HSE06 run on B3 BeTe finished: theoretical band gap = 2.7 eV; vs measured: band gap = 2.8 eV (zinc blende, 300 K, indirect, optical reflection)
HSE06 run on CoFePdNi (P2/m, No. 10) finished: theoretical band gap = 0.0 eV
HSE06@PBE run on CuPt-ordered In2PAs (R3m), (11-20) surface, 8.5 Å film finished: theoretical band gap = 1.6 eV
vdW-DF-C09 run on BaZn2InSn (P4/nmm), (100) surface, 4.6 Å film finished: theoretical band gap = 0.0 eV
HSE06 run on PrIrGe (Pnma, No. 62) finished: theoretical band gap = 0.0 eV
HSE06 run on YbSb₂O₄Cl (P4/mmm, No. 123) (remark: 4f levels left out) finished: theoretical band gap = 0.0 eV
BLYP run on Sc₂IrNiPt₂ (C2/m, No. 12) finished: theoretical band gap = 0.0 eV
HSE06 run on Fe₄Zn₃, (001)-oriented slab, about 10 Å thick ({100} on the underlying cubic axes), with Hg for the outermost Zn finished: theoretical band gap = 0.0 eV